Calculated properties

compound; space group; case; functional; remark; result
germanium; Fd-3m; tensile loading in the [110] direction, uniaxial stress state; r2SCAN; -; "volume change (at 1% tensile strain) 0.6 %; volume change (at 2.5% tensile strain) 1.6 %; volume change (at 5% tensile strain) 3.1 %; volume change (at 7.5% tensile strain) 4.5 %; volume change (at 10% tensile strain) 5.8 %; volume change (at 12.5% tensile strain) 7.1 %"
niobium metal; Im-3m; tensile loading in the [100] direction, uniaxial stress state; r2SCAN; -; "volume change (at 1% tensile strain) 0.3 %; volume change (at 2.5% tensile strain) 0.8 %; volume change (at 5% tensile strain) 1.7 %"
silicon; Fd-3m; periodically ordered alloy containing 1 Ge_Si per 16 Si lattice sites, electrically neutral F-43m cell of Si15Ge, shear loading along [11-2] on (111), fully relaxed apart from the imposed shear; r2SCAN; -; "volume change (at 1.4% shear strain) 0.0 %; volume change (at 3.5% shear strain) 0.0 %; volume change (at 7% shear strain) -0.1 %; volume change (at 10.5% shear strain) -0.3 %; volume change (at 14% shear strain) -0.5 %; volume change (at 17.5% shear strain) -0.9 %"
Cu; Fm-3m; in shear on (111) along [11-2], other stresses relaxed; r2SCAN; -; "volume change (at 1.4% shear strain) 0.0 %; volume change (at 3.5% shear strain) 0.0 %; volume change (at 7% shear strain) 0.1 %; volume change (at 10.5% shear strain) 0.2 %; volume change (at 12.2% shear strain) 0.2 %; volume change (at 14% shear strain) 0.3 %"
aluminum nitride; P63mc; periodically ordered alloy containing 1 C_Al per 8 Al lattice sites, wurtzite phase, neutral Al7CN8 cell with P3m1 symmetry, under uniaxial tensile stress in the [0001] direction; r2SCAN; "run without spin, though a magnetic state lies lower at the highest stress; past the peak, where the crystal may have given way"; volume change (at 8.8% tensile strain) 5.4 %
aluminum oxide; R-3c; corundum-type, [10-11] tensile loading, remaining stresses kept at zero; r2SCAN; -; "volume change (at 1% tensile strain) 0.6 %; volume change (at 2.5% tensile strain) 1.5 %; volume change (at 5% tensile strain) 3.0 %; volume change (at 7.5% tensile strain) 4.5 %; volume change (at 10% tensile strain) 6.2 %; volume change (at 12.5% tensile strain) 8.1 %"
gallium(III) nitride; P63mc; WZ, isotropic in-plane tensile strain in (10-10), out-of-plane σ_zz = 0; r2SCAN; -; volume change (at 12% biaxial strain) 18.3 %
hafnium mononitride; Fm-3m; pure shear stress on the (001) plane in the [110] direction; r2SCAN; -; "volume change (at 1.4% shear strain) 0.0 %; volume change (at 3.5% shear strain) 0.0 %; volume change (at 7% shear strain) 0.0 %; volume change (at 10.5% shear strain) 0.1 %; volume change (at 14% shear strain) 0.2 %; volume change (at 17.5% shear strain) 0.3 %"